V2N in P-31m, Mo at the vanadium position
functional: DFT-r2SCAN
Bader charge of Mo: 0.36 e
magnetic moment of Mo: 0 μB
relaxation volume: 3.0 Å³
shortest Mo-N distance: 2.03 Å

bare Mo(110), surface Mo atom (bonded to 10 Mo, and to F and Si of the adsorbate; level with the adsorbate-free surface's top heavy atom) beside intact adsorbed SiF2, coverage 0.89 per nm²
functional: r2SCAN on r2SCAN+rVV10 geometries
Bader charge of Mo (ground state): 0.16 e
Bader charge of Mo (with the core hole, counting its charge): -0.28 e

an extra Mo atom in amorphous GeS2, charge 0, mean over cells
functional: DFT-r2SCAN
remark: a learned potential made the glass; a saddle is unconfirmed
Bader charge of Mo (at the transition state of migration): 1.38 e
net spin moment (at the transition state of migration): 0.0 μB
distance from Mo to its nearest atom (at the transition state of migration): 2.15 Å
strain energy of the glass (at the transition state of migration): 6.38 eV

hydroxylated (0001) surface of wurtzite ZnO with 5.6 bridging OH groups per nm², Mo atom (bonded to 6 F, and to O of the surface) of intact adsorbed MoF6, surface concentration Γ = 0.92 nm⁻²
functional: r2SCAN on r2SCAN+rVV10 geometries
remark: the slab has an unscreened polarization field; partly dissociated, with a bond stretched by over 18%; a bond of the surface opens; less sure, as electrons probably drifted into a level that the hole pulls down
Bader charge of Mo (with the core hole, counting its charge): 2.71 e
adsorbate's gain of Bader electrons with the core hole (which overstates the charge transfer): 0.69

clean In2O3(111) (bixbyite, space group Ia-3), Mo atom (bonded to 6 F, and to O of the surface) of intact adsorbed MoF6, surface concentration Γ = 0.56 nm⁻²
functional: r2SCAN on r2SCAN+rVV10 geometries
remark: partly dissociated, with a bond stretched by over 18%; at best metastable, as a reacted form is lower; a bond of the surface opens
Bader charge of Mo (ground state): 3.08 e

hydroxylated monoclinic HfO2 (001) facet with 7.6 μ-OH groups per nm², Mo atom (bonded to 6 F, and to O of the surface) of intact adsorbed MoF6, surface concentration Γ = 0.95 nm⁻²
functional: r2SCAN on r2SCAN+rVV10 geometries
remark: at best metastable, as a reacted form is lower
Bader charge of Mo (ground state): 3.11 e

Ni3Si in Pm-3m, Mo at the Si position
functional: DFT-r2SCAN
Bader charge of Mo: 0.84 e
magnetic moment of Mo: 0 μB
relaxation volume: 5.0 Å³
shortest Mo-Ni distance: 2.48 Å

excess Mo atom in non-crystalline Y2Si2O7, q = +2, average of the lowest-energy sites of the cells
functional: DFT-r2SCAN
remark: a learned potential made the glass
Bader charge of Mo: 1.42 e
net spin moment: 4 μB

MoSi2 in P6_222, C40 phase
functional: DFT-r2SCAN
Bader charge of Mo (on the site beside 10 Si): 0.14 e
Bader charge of Si (on the site beside 5 Si and 5 Mo): -0.07 e

bare θ-TaN(0001), ending in Ta, Mo atom (in C6MoO6; bonded to 6 C, and to 2 Ta of the surface) of reacted Mo(CO)6 (split into C5MoO5 (on Ta) and CO (on Ta)), surface concentration Γ = 1.12 nm⁻²
functional: r2SCAN on r2SCAN+rVV10 geometries
remark: the surface is metastable, as it has a lower form; other products may be lower
Bader charge of Mo (ground state): 1.25 e
Bader charge of Mo (with the core hole, counting its charge): 0.84 e
adsorbate's gain of Bader electrons with the core hole (which overstates the charge transfer): 1.01

OH-terminated α-cristobalite SiO2(101) bearing 4.9 single Si–OH groups per square nanometer, Mo atom (in a molecule with no bond to the surface; bonded to 12 C) of intact adsorbed Mo(C6H6)2, surface concentration Γ = 0.61 nm⁻²
functional: r2SCAN on r2SCAN+rVV10 geometries
Bader charge of Mo (ground state): 0.96 e
Bader charge of Mo (with the core hole, counting its charge): 0.80 e
adsorbate's gain of Bader electrons with the core hole (which overstates the charge transfer): 0.07